Calculations on P63mc GaN containing 2.7×10²¹ cm⁻³ of Sn_N substitutional defects (6.25% of N sites) (neutral dopants in a periodic supercell, undoped r2SCAN lattice parameters, without SOC) with TASK on r2SCAN geometries (remark: not checked against measurements) yield a calculated mean energy of the third-lowest minority-spin impurity band in the gap (above the valence band edge) of 2.71 eV, a calculated bottom of the third-lowest minority-spin impurity band in the gap (above the valence band edge) of 1.81 eV, a calculated top of the third-lowest minority-spin impurity band in the gap (above the valence band edge) of 3.42 eV, a filling of the third-lowest minority-spin impurity band in the gap of 40 %, a share on Sn of the third-lowest minority-spin impurity band in the gap of 37 % and a share on Sn's neighbors of the third-lowest minority-spin impurity band in the gap of 28 %.